First-principles data

[DFT (r2SCAN)] (1 0 0) tetragonal Al₄InSb₅ surface (space group I4̄m2), 8.8 Å thick film: E_surf = 0.6 J m-2
[DFT-PBEsol] (1 0 0) orthorhombic C₄CrMo₃ surface (space group Imm2), 4.3 Å thick film: E_surf = 3.7 J m-2
[DFT-PBEsol] (0 0 1) monoclinic In₂Nb₅ surface (space group C2/m), 14.7 Å thick film: E_surf = 2.2 J m-2
[DFT-PBEsol] YScCSe (space group P63mc), (11-20) surface, 7.2 Å film: E_surf = 1.4 J m-2